Simulation summary

We ran r²SCAN+rVV10 on a vacuum-separated HfO₂ (110) slab containing 8 cation planes and constructed from the non-centrosymmetric orthorhombic structure (space group Pca2_1) (polarization along c, NH₃ adsorbed on both sides, 1 per side per 36 Å² surface cell) (remark: not checked against measurements) and found that its mean metal–ligand bond length of surface NH₂ species attached to 1 metal centre is 2.09 angstrom, its average q_Bader of surface NH₂ bound to 1 cation is -0.62 e, its mean surface M–(μ_2-OH) distance is 2.18 angstrom and its mean QTAIM charge of surface OH with 2 nearest-neighbour cations is -0.71 e.